Computed values

Within r2SCAN on HSE06 geometries, Hf on Si's site next to interstitial Cu in α-quartz SiO2 (P3221) (charge 0, spin 1/2, about C1 symmetry, nucleus: O with 1 Si at 1.59 Å and 1 Hf at 1.98 Å, 2.64 Å from the atom with the most spin) (remark: this charge is never the stable one) is found to have a quadrupole coupling eQVzz/h of ¹⁷O of -2.56 MHz and a net spin on the atom (in its Voronoi cell) of 0.101 electrons.
Within r2SCAN+rVV10, the band of the N-C stretch of CH2 bonded to C and N (mixed with the C-C stretch of CH3 bonded to C; the 3rd highest in wavenumber of 4 such; 2 modes per cell) at the reacting site after the step Hf(NEtMe)4 → Hf(NEtMe)3* + NEtMe* on bare β-Si3N4(0001) (1.5 nm² cell) (remark: not checked against measurements; the product may have lower forms) is found to have an infrared intensity (per cell, field normal to the surface) of 53 km/mol.
Within PBEsol, the band of the bend of OH bonded to two Ga (mixed with the Ga-O stretch of OH bonded to Ga; the 6th highest in wavenumber of 6 such; 2 modes per cell) on hydroxylated β-Ga2O3(010), with 5.8 terminal OH and 5.8 bridging OH per nm² (1.4 nm² cell) (remark: not checked against measurements) is found to have an infrared intensity (per cell, field normal to the surface) of 12 km/mol.
the second transition state in the aqueous cleavage of the Ti-N bond of Ti(OH)3-NHTi(OH)3 (a cluster model of the oxidised surface of a nitride of Ti) by oxalic acid (3 further explicit waters, etchant at 1 mol/L, a path on which the metal first binds the new group; at this point: Ti-O forms) was studied in ωB97M-V/SMD//B3LYP-D4, where its Ti-N Wiberg bond order (bond to the leaving group) equals 0.59.
Within r²SCAN, interstitial Os in Ti2CN (I4_1/amd) (chemically ordered alloy) (remark: not checked against measurements) is found to have a solution energy (against bulk Os) of 10.08 eV.
An O atom (bonded to 2 In and 1 Ga; to 3 In and 1 Ga without the defect; 1.75 Å from the defect) at an O vacancy (charge +2; the missing O was bonded to 3 In; nearest metals In at 2.1 Å, In at 2.2 Å, In at 2.4 Å, Ga at 3.2 Å and In at 3.3 Å) in InGaZnO4 with an amorphous structure was studied in r²SCAN (remark: not checked against measurements; a learned potential made the glass; without the cell's charged background, about 0.2 eV higher per unit of positive charge; with the core hole its sign may differ), where its initial-state O 1s binding-energy shift (relative to its element's mean in the defect-free film) equals 0.20 eV and its initial-state O 1s binding-energy shift (relative to the same atom without the defect) equals 0.13 eV.
An ordered monolayer of the sulfonic acid C6H6O3S (R-SO3H → RSO3* + H*, R = phenyl, H* on a surface anion) on unpassivated (110) face of rutile-structured GeO2 (coverage 3.74 molecules nm⁻², 2 per surface cell) was studied in rev-vdW-DF2 (remark: this kind of calculation missed its lab check; sensitive to the slab's thickness; such tilts were far too large), where its mean tilt of the tails from the surface normal equals 34.5 degrees.
Within r2SCAN ΔSCF on HSE06 geometries, an Al atom (bonded to 1 H at 1.77 Å and 4 O at 1.81 to 1.87 Å; bonded to the added H; 5.3 Å into the amorphous Al2O3 from the other interface) at interstitial H (charge -1; 4.7 Å into the amorphous Al2O3 from the interface) in a stack of amorphous HfO2 on an amorphous Al2O3 substrate (remark: atoms' shifts narrowly missed their lab check; one small model of the interface; the frozen core made Al's shifts 12% off in test molecules) is found to have a core-level Al 2p binding-energy shift (relative to the same atom without the defect) of -0.31 eV.
gaseous Mo(O)HCl (name: chlorohydridooxomolybdenum) was studied in G0W0@ωB97X-D3(BJ)//ωB97X-D3(BJ) (remark: not checked against measurements), where its binding energy of occupied level 1 (counted from the highest, with levels of like energy grouped) equals 9.8 eV, its binding energy of occupied level 2 (counted from the highest, with levels of like energy grouped) equals 10.0 eV, its binding energy of occupied level 3 (counted from the highest, with levels of like energy grouped) equals 11.7 eV, its binding energy of occupied level 4 (counted from the highest, with levels of like energy grouped) equals 12.2 eV, its binding energy of occupied level 5 (counted from the highest, with levels of like energy grouped) equals 12.3 eV and its binding energy of occupied level 6 (counted from the highest, with levels of like energy grouped) equals 12.7 eV.
Within r²SCAN, a C atom occupying an In lattice site in ordered In0.25Al0.75P (P-43m) (chemically ordered alloy) is found to have a distance from the C atom to its nearest neighbour, P (charge +1) of 1.98 Å, a displacement of the C atom from the lattice site (charge +1) of 0.02 Å, a distance from the C atom to its nearest neighbour, P (charge 0) of 1.90 Å, a displacement of the C atom from the lattice site (charge 0) of 0.44 Å, a distance from the C atom to its nearest neighbour, P (charge -1) of 1.83 Å and a displacement of the C atom from the lattice site (charge -1) of 0.86 Å.
An ordered monolayer of the amine C12H27N (R-NH2 → RNH2*, R = dodecyl) on bare CoSi2(111), ending in a Si-Co-Si trilayer was studied in r2SCAN+rVV10 on rev-vdW-DF2 geometries (remark: this kind of calculation missed its lab check; at one density or more, not every molecule is bonded to the surface), where its packing density with the lowest energy per molecule (out of 3.28, 4.1 and 5.47) equals 3.28 molecules/nm².
An In atom (bonded to 5 O; 3.60 Å from the defect) at an O vacancy with one H 2.3 Å away (charge -1; as H on metal; the missing O was bonded to 3 In; the metals nearest to the vacant site are In at 1.3 Å, In at 2.0 Å, In at 2.5 Å, In at 3.7 Å and In at 3.8 Å) in amorphous In-Ga-O with In:Ga = 3:1 was studied in LAK on r2SCAN geometries (remark: such values missed their lab check, which had only other elements; a learned potential made the glass; the structure isn't a minimum in HSE06; it may ionize in a larger cell; metals trap two of the electrons, and in HSE06 such forms are almost never as stable as charge +1), where its quadrupole coupling C_Q of ¹¹⁵In equals -189 MHz.